First-principles data

gold(III) oxide (Au2O3) (Fdd2, No. 43) | r2SCAN meta-GGA | calculated minimum direct band gap 1.586 eV
half-Heusler titanium nickel tin, ε_biax = +1.5% in the (001) plane | GW (G0W0 from PBE) | calculated minimum direct band gap 1.510 eV
ordered Si1.5Ge1.5N4 (Pm, No. 6), +2.25% (010) biaxial strain, out-of-plane dimension fixed | HSE06@PBE | calculated minimum direct band gap 4.100 eV
ordered ZnIn0.5Al1.5O4 (R-3m, No. 166) | DFT (PBEsol) | calculated minimum direct band gap 2.899 eV
ordered MoS1.75Se0.25 (Pm, No. 6), uniaxial strain ∥ [010]: +2.25%, transverse dimensions constant | HSE06@PBE | calculated minimum direct band gap 1.857 eV
LiBiZr2Se6 (Pmm2) | DFT (PBE) | calculated minimum direct band gap 0.908 eV
lithium indium oxide (LiInO2) (I41/amd, No. 141) | HSE06@PBE | calculated minimum direct band gap 4.031 eV
ordered Mg0.25Cd0.375Zn0.375O (P3m1, No. 156), ε_biax = +2.4% in the (11-20) plane | DFT-LDA (remark: doubtful: the gap is so narrow that the bands may be crossed or inverted) | calculated minimum direct band gap 0.139 eV
CaCdAsI (Pmm2, No. 25), P = 1 GPa | GLLB-SC | calculated minimum direct band gap 2.480 eV
tin diselenide (SnSe2), freestanding sheet | optB88-vdW | calculated minimum direct band gap 1.030 eV
Al6P5N (P31m, No. 157) | LAK | calculated minimum direct band gap 2.545 eV
HfSi3O8 (C2/m) | HSEsol | calculated minimum direct band gap 5.125 eV
GaAl2Sb3 (gallium aluminum antimonide) (I-4m2, No. 119), -1% uniaxial strain parallel to [001] | PBE0 | calculated minimum direct band gap 1.970 eV
cristobalite-type boron arsenate (I-4, No. 82), ε_biax = +2% in the (110) plane | HSE06@PBE | calculated minimum direct band gap 6.888 eV
cadmium hafnate (CdHfO3) (Cm, No. 8) | DFT (PBE) | calculated minimum direct band gap 2.212 eV
LiBiO3 (R-3), on the lattice of LiNbO3 | DFT (PBEsol) | calculated minimum direct band gap 1.510 eV; vs observed: unstrained LiBiO3 (Pccn): optical gap = 1.8 eV (diffuse reflectance)